Calculated properties

Crystal & Space group & Functional & Result \\
\hline
BaMnGa3 & No. 221 & DFT (r2SCAN) & mean Bader charge on barium atoms 1.18 e; mean Bader charge on manganese atoms -0.04 e; mean Bader charge on gallium atoms -0.38 e \\
U2Ni21B6 & Fm-3m & DFT (r2SCAN) & μ0M 0.029 T; spin polarization ratio at the Fermi level 7 % \\
Cs3Zn(NO3)I4 & Pnma & r2SCAN+rVV10 & mean Bader basin volume V_Bader of Cs 38.2 Å^3; mean Bader basin volume V_Bader of Zn 15.0 Å^3; mean Bader basin volume V_Bader of N 6.2 Å^3; mean Bader basin volume V_Bader of I 53.3 Å^3; mean Bader basin volume V_Bader of O 17.3 Å^3 \\
Fr3NbF8 & I-42m & DFT (r2SCAN) & n-type DOS effective mass 7.3 m0; electron effective density of states (Nc) at 300 K 4.9e+20 cm^-3; splitting between the lowest and second-lowest conduction bands 1.39 eV; valence band DOS mass 36 m0; valence-band effective DOS at 300 K 5.4e+21 cm^-3; splitting of the top two valence bands 0.00 eV \\